First-principles data

Crystal	Symmetry	Case	Theory	Remark	net μ$_{spin}$ per cell [μ_B]	Largest local magnetic moment (spin contribution) [μ_B]
cubic KTaO$_3$	-	point defect Li$_{Ta}$, site fraction 1/8	GAM	-	4	0.377
orthorhombic MgSiN$_2$	Pna2$_1$	point defect Sb$_{Mg}$, x_Sb = 6.25%	optB86b-vdW	-	0.998	0.271
InSbSSe$_2$	-	neutral point defect Se$_{In}$ in a sheet, 35-atom host supercell	r²SCAN	-	1	0.221
monoclinic InAl$_2$P$_2$As	Cm	neutral point defect V$_{Al}$ (next to 2 As and 2 P), 36-atom host supercell	r2SCAN+rVV10	doubtful: the moment doesn't fit the electron count, so bands are partly filled on this k-mesh	2.883	0.384
triclinic TlMo$_2$O$_2$Cl$_7$	P$\bar{1}$	point defect Sb$_{Mo}$ (5-fold site), site fraction 1/8	LDA	-	7	0.786
monoclinic MgMnF$_4$	P2$_1$/c	point defect O$_{F}$ (next to 1 Mg and 2 Mn), site fraction 1/24	LDA	-	1	4.845
orthorhombic CsH$_2$I	Pmmn	point defect Te$_{I}$, site fraction 1/8	r²SCAN	-	0.999	0.454
monoclinic Sc$_3$Al$_3$N$_2$O$_6$	C2/m	point defect Mn$_{Sc}$ (4-fold site), site fraction 1/6	AM05	-	4	3.609
tetragonal Co$_2$WSi$_3$	P$\bar{4}$m2	neutral point defect Co$_{Si}$ (site 2 of 3), 24-atom host supercell	WC	doubtful: the moment doesn't fit the electron count, so bands are partly filled on this k-mesh	2.341	1.592
monoclinic Y$_3$Sc$_2$In$_3$N$_8$	C2/m	neutral point defect V$_{In}$ (site 1 of 2), 32-atom host supercell	GGA-PBEsol	doubtful: the moment doesn't fit the electron count, so bands are partly filled on this k-mesh	1.594	0.251
namansilite (NaMnSi$_2$O$_6$)	-	point defect Sn$_{Mn}$, site fraction 1/4	r²SCAN	doubtful: the cell isn't fully relaxed	13	4.131
monoclinic SrVO$_3$	P2$_1$/m	point defect Sb$_{V}$, site fraction 1/6	GGA-PBEsol	-	4	0.688